CsCl-type BeRh was studied in DFT-PBE, where its ρ_calc equals 8.65 g cm⁻³, its energy above the lowest-energy combination of other phases equals -220 meV per atom, its cohesive energy (E_coh) equals 5.33 eV atom⁻¹ and its density of states at the Fermi energy equals 0.70 per eV per atom. Experiment gives BeRh (Pm-3m) a density of 9.036 g/cm³ (X-ray density).
YMgRh4 in F-43m was studied in DFT-r2SCAN, where its ρ_calc equals 8.68 g cm⁻³, its energy above the lowest-energy combination of other phases equals 4 meV per atom, its cohesive energy (E_coh) equals 5.14 eV atom⁻¹ and its density of states at the Fermi energy equals 0.69 per eV per atom.